{"compound": "gaseous GeCl2(NEtMe)", "system": "name: dichloro(ethylmethylamido)germanium", "method": "binary-encounter-Bethe (BEB) theory on Hartree-Fock orbitals with an ωB97M-V threshold", "remark": "this method missed its lab check; its ionization threshold is unsure", "σ_max (total electron-impact ionization) [Å²]": 19.0}
{"compound": "cubic Al3Sc", "space_group": "Pm-3m", "system": "Re diffusion by exchange with a vacancy, on Al's site, paired with a vacancy of Al", "method": "RPBE on r²SCAN geometries", "remark": "not checked against measurements; activation energies built on it missed their lab check", "barrier to long-range 3D migration [eV]": 2.32, "maximum saddle-point energy of the dopant-moving jumps, with the lowest dopant–vacancy pair as zero [eV]": 2.32}
{"compound": "a-In–Ga–Zn–O with cation ratio In:Ga:Zn = 3:2:1", "system": "O atom (bonded to 2 In, 1 Ga and 1 Zn; 3.57 Å from the defect) at an O vacancy holding one H (charge +1; as H on metal; the missing O was bonded to 2 In, 1 Ga and 1 Zn; nearest metals Ga at 1.8 Å, Zn at 2.1 Å, In at 2.2 Å, In at 2.5 Å and In at 3.4 Å)", "method": "r2SCAN", "remark": "such values missed their lab check; a learned potential made the glass", "¹⁷O C_Q [MHz]": 2.63, "asymmetry parameter η of the electric field gradient tensor": 0.34}
{"compound": "LiF(100) slab", "system": "reaction Li* + F* + CH3COOH(g) → Li(CH3COO)* + HF(g) at a top Li atom (originally bonded to 5 F), 1.18 nm² cell", "method": "rev-vdW-DF2//r²SCAN+rVV10", "remark": "not checked against measurements", "reaction energy of the ligand uptake step [eV]": 0.62}
{"compound": "gas-phase silylation Co(EtCp)2 + SiH4 → Co(EtCp)(SiH3) + EtCpH", "system": "EtCpH: 1-ethylcyclopentadiene", "method": "PW6B95-D3(BJ)//ωB97X-D3(BJ)", "remark": "not checked against measurements", "enthalpy change of the reaction at 298 K [kJ/mol]": 150.0}
{"compound": "orthorhombic HfO2", "space_group": "Pca2_1", "system": "substitutional F impurity at the O site neighboring a substitutional Si impurity at the Hf site, charge 0, spin 1/2, on the O site with 3 Hf at a mean 2.10 Å, about C1 symmetry, nucleus: Hf with 7 O at 2.02 to 2.26 Å, 3.39 Å from the atom with the most spin", "method": "DD-PBE0 on HSE06 geometries", "remark": "this charge is never the stable one; the electron may be partly the host's own; the isotropic part lacks core polarization", "A_iso(¹⁷⁷Hf) [MHz]": 15.7, "axial part (A∥ − A_iso)/2 of the ¹⁷⁷Hf hyperfine tensor [MHz]": 1.03}
{"compound": "bond-breaking step SiH(CH3)3* → Si(CH3)3* + H* on oxygen-precovered molybdenum (110), 10.7 O nm⁻²", "system": "1.12 nm² cell", "method": "harmonic transition-state theory on RPBE//rev-vdW-DF2", "remark": "the layer has a lower arrangement that the search missed; the barrier may be too high, as the path starts above the reactants' lowest state; the saddle has no imaginary mode on a rigid slab; any barrier to entering the layer is left out; may be too fast, as any rise to the separated fragments isn't counted", "decadic logarithm of the reactive sticking coefficient at 300 °C in the absence of blocking by the layer": -15.0}
{"compound": "4H-SiC", "system": "substitutional Be impurity at the Si site neighboring a substitutional Sc impurity at the Si site, 4H polytype, charge -2, spin 1/2, on the hexagonal site of Si and the quasi-cubic site of Si, about Cs symmetry, nucleus: C with 3 Si at 1.84 Å and 1 Be at 1.87 Å, 2.93 Å from the atom with the most spin, mean of 2 alike", "method": "r²SCAN on HSE06 geometries", "integrated spin magnetization in the atom's Voronoi volume [electrons]": 0.036}
{"compound": "F-43m InSb containing 9.0×10²⁰ cm⁻³ of Ge_Sb defects (6.25% of Sb sites)", "system": "periodic array of neutral dopants, at the undoped r2SCAN+rVV10 lattice, no spin-orbit coupling", "method": "HSE06 on r²SCAN geometries", "remark": "not checked against measurements", "Fermi-surface band velocity as a fraction of the undoped band's, corrected for folding by the dopant superlattice": 1.02, "spectral weight of the unfolded band at the Fermi surface [%]": 95, "Ge character of the band at the Fermi surface [%]": 5.6, "site-projected band weight at the Fermi surface (replaced atom, before doping) [%]": 4.9}
{"compound": "LaCl3(10-10)", "system": "reaction La* + 3 Cl* + 2 H(Me2amd)(g) → La vacancy + LaCl(Me2amd)2(g) + 2 HCl(g) (Me2amd = N,N'-dimethylacetamidinate) at a top La atom (originally bonded to 8 Cl), 1.96 nm² cell", "method": "r²SCAN+rVV10", "remark": "this method missed its lab check on which materials etch", "ΔE_rxn per atom removed (overall reaction) [eV]": 5.69}
{"compound": "SiO2 on Si0.75Ge0.25(001) strained to Si", "system": "Si dangling bond (backed by two Si and one Ge, a centre of the Pb family) with added O near the interface, 0.9 Å into the Si0.75Ge0.25 from interface 1", "method": "HISS", "remark": "one site in one model; the site was built around H, so may be tight; a lower structure may be missing; the passivant also bonds to other atoms; includes a wider rearrangement of the stack; its rebonding leaves an atom further out short of a bond; not checked against measurements", "energy of reaction for passivation, with the atomic chemical potential fixed by O2 molecules and EF at the centre of the Si0.75Ge0.25 band gap (negative if energy is released) [eV]": -5.02, "passivation reaction energy (negative if exothermic) from H2O, releasing H2 (Fermi level at mid-gap of Si0.75Ge0.25) [eV]": -2.26}
{"compound": "hexagonal Ru", "space_group": "P6_3/mmc", "system": "(0001) cleavage through a layer of substitutional Cr on Ru sites, 3.95 Cr per nm² or 1 per 4 primitive cells of the plane, neutral cell, cut between atomic planes 2.13 Å apart", "method": "PBEsol on rescaled r²SCAN geometries", "remark": "not checked against measurements; may be of another magnetic state", "Griffith work of fracture after relaxation (both fracture surfaces together) [J/m²]": 6.25}